Ti$_2$CuAl$_3$ (space group Cmmm)
functional: r2SCAN
D$_{calc}$: 4.426 g/cm³
avg. NN distance r$_{NN}$: 2.723 Å
lattice parameter along the a axis: 3.781 Å
lattice parameter b: 11.98 Å
lattice parameter c: 3.980 Å
⟨d$_{NN}$⟩ (Cu site, 12-fold coordination): 2.754 Å

AlGa$_3$S$_4$Te$_2$ (space group Cm)
functional: PET-OMAD-S (machine-learned potential)
bulk modulus K: 27 GPa

SrPb$_2$O$_2$I$_2$ (space group C2/m), (001)-plane biaxial strain: +2%
functional: LDA
calculated min. direct gap: 2.393 eV

Mg$_2$Zn$_2$SnPbO$_8$ (space group C2/m)
functional: MS0
remark: doubtful: it includes the strain energy of another functional's geometry
formation energy: -1.9 eV/atom

ordered Hf$_{0.5}$Ti$_{0.5}$Li (space group P4mm)
functional: MACE-MPA-0 (machine-learned potential)
G$_{VRH}$: 18.63 GPa
Young's modulus (Voigt–Reuss–Hill average): 48.19 GPa
elastic constant C$_{11}$: 118.5 GPa
elastic constant C$_{12}$: -0.38 GPa
elastic constant C$_{13}$: 24.70 GPa
elastic constant C$_{33}$: 41.10 GPa

Ti4C2SiSn (space group P-6m2)
functional: PET-OMAD-S (machine-learned potential)
wavenumber of the lowest-lying optical phonon at the Brillouin zone centre (negative if imaginary): 87.39 cm⁻¹

K3Bi3TeS2Se3 (space group Cm)
functional: optB86b-vdW
remark: doubtful
harmonic mean of the directional hole effective masses: 1.108 m_0

In$_2$GaN$_3$ (space group I-4m2)
functional: HSEsol
calculated E$_g$: 1.0 eV

BaAgGa$_6$ (space group P4/mmm)
functional: r2SCAN
density of states within about 0.2 eV of the Fermi energy: 0.266 states/eV per atom

MgCeCo$_2$P$_2$ (space group P-3m1)
functional: LDA
density of states within about 0.2 eV of the Fermi energy: 1.342 states/eV per atom

LiRhTe$_2$ (space group R-3m)
functional: PBEsol
remark: doubtful: the gap is so narrow that the bands may be crossed or inverted
calculated min. direct gap: 0.687 eV

ordered SrSe$_{0.5}$Te$_{0.5}$ (space group R-3m)
functional: LDA
calculated min. direct gap: 2.276 eV

HfAu$_3$S$_4$ (space group P-43m)
functional: PET-OMat-S (machine-learned potential)
G$_{VRH}$: 16.17 GPa
Young's modulus (Voigt–Reuss–Hill average): 41.30 GPa
elastic constant C$_{11}$: 61.33 GPa
elastic constant C$_{12}$: 15.70 GPa
elastic constant C$_{44}$: 12.80 GPa
ν (Hill average): 0.277

GaIn$_3$As$_3$Sb (space group Cm)
functional: TPSSh
calculated E$_g$: 0.3 eV

ordered Cu$_5$Sn$_{0.5}$Ge$_{0.5}$ (space group C2/m)
functional: PET-OMat-S (machine-learned potential)
remark: without LO-TO splitting
highest-frequency Γ mode without LO–TO splitting: 232 cm⁻¹

CsNa$_2$SbO$_4$ (space group I-42m)
functional: PBEsol
static dielectric constant κ: 7